Calculated properties

We ran HSE06@PBE on the (001) facet of GeSiO₄ [P2₁, No. 4] (d_slab = 7.0 Å) and found that its ionization energy is 9.5 eV.
We ran PBE+D3 on the (11-20) surface of Si2GeSn [R3m] (6.2 Å film, hydrogen-capped) and found that its ionization energy is 4.8 eV.
We ran r2SCAN meta-GGA on the (112̄0) facet of Cd₃Zn₂S₃Se₂ [R3m, No. 160] (d_slab = 8.1 Å) and found that its ionization energy is 6.1 eV.
When the (010) surface of ZrO2 [Pnma] (6.0 Å film) is calculated with r2SCAN meta-GGA, the ionization energy is 7.7 eV.
We ran optB88-vdW on an isolated sheet of α-tin monoxide [P4/nmm, No. 129] (2-layer) and found that its ionization energy is 4.6 eV. Experimentally, SnO (P4/nmm) has an ionisation energy of 4.65 eV (film, p-type, measured in air, photoelectron spectroscopy in air).
When the (100) facet of In₃PAsSb [Imm2, No. 44] (d_slab = 6.5 Å) is calculated with revPBE+D3(BJ), the ionization energy is 4.5 eV.
When the (110) facet of zinc blende SiGe (H-terminated 7.9 Å slab) is calculated with GGA-PBEsol, the ionization energy is 4.6 eV.
When the (101̄0) facet of Cu₂GaAlO₄ [P3̄m1, No. 164] (d_slab = 12.6 Å) is calculated with DFT-LDA, the ionization energy is 5.3 eV.
We ran GGA-PBE on the (100) facet of beta-gallium oxide [C2/m, No. 12] (d_slab = 17.9 Å) and found that its ionization energy is 7.0 eV.
When the (11-20) surface of ScInAl2N4 [P3m1] (8.3 Å film) is calculated with HSE06 hybrid DFT, the ionization energy is 5.3 eV.
When an isolated sheet of SiSeS is calculated with HSE06 hybrid DFT, the ionization energy is 6.9 eV.
We ran PBE+D3 on the (101̄0) facet of wurtzite magnesium telluride (d_slab = 15.8 Å) and found that its ionization energy is 5.9 eV.
We ran HSE06@PBE on the (0001) facet of corundum-type indium oxide [R3̄c, No. 167] (d_slab = 7.3 Å) and found that its ionization energy is 7.9 eV. Experimentally, In2O3 (Ia-3) has an ionisation energy of 8.15 eV.
We ran GGA-PBEsol on the (101̄0) facet of HfZrC₂ [R3̄m, No. 166] (d_slab = 3.8 Å) and found that its ionization energy is 3.6 eV.
When an isolated sheet of zinc tungstate [C2/c, No. 15] (2-layer) is calculated with r2SCAN+rVV10, the ionization energy is 7.9 eV.
We ran PBE+D3 on the (001) facet of GeSnO₄ [P2₁/c, No. 14] (d_slab = 7.7 Å) and found that its ionization energy is 7.2 eV.